Calculated properties

Q: What does r2SCAN+SOC give for a neutral Ge monovacancy (VGe) (site 2 of 2) in La$_{8}$Ge$_{5}$As in No. 82 (28-atom supercell)?
A: The density of states N(E) averaged over approximately E$_{F}$ ± 0.4 eV is 0.791 states/eV per atom.

Q: What does PET-OMAD-S (machine-learned potential) give for a neutral native Sb interstitial ($\mathrm{Sb_{i}}$) in Y$_{6}$Bi$_{2}$Sb$_{3}$Te in No. 12 (36-atom simulation cell, with respect to the elemental phases)?
A: The formation energy is 3.42 eV.

Q: What does PBEsol+D3(BJ) give for an I-on-Se substitution (ISe) (next to 2 Bi and 1 Sb) in BiSbSe$_{2}$Te in No. 2 (1 out of 12) (remark: doubtful: it includes the strain energy of another functional's geometry)?
A: The ΔE$_{sub}$ is -0.18 eV.

Task: estimate the r2SCAN meta-GGA result for the RhZnSb(110) surface in No. 216 (8.6 Å thick film).
Answer: specific surface energy 1.00 J/m^2